DFT results

compound, symmetry, theory, result
Sc6C2AsSe3, C2/m, r2SCAN, states at the Fermi level 0.22 per eV per atom
orthorhombic AlCr2Fe, Immm, r2SCAN, elastic constant (C11) 196 GPa; elastic constant (C12) 107 GPa; elastic constant (C13) 44.0 GPa; elastic constant (C22) 280 GPa; elastic constant (C23) 37.9 GPa; elastic constant (C33) 265 GPa